amorphous InGaZnO4, O atom (bonded to 2 In and 1 Zn; 2.64 Å from the defect) at an O vacancy holding two H (charge 0; as two H on metals; the missing O was bonded to 1 Ga and 3 Zn; nearest metals Zn at 1.7 Å, Zn at 1.9 Å, Zn at 2.5 Å, Ga at 3.1 Å and In at 3.4 Å) by LAK on r2SCAN geometries (remark: such values missed their lab check; a learned potential made the glass) => quadrupole coupling C_Q of ¹⁷O 4.70 MHz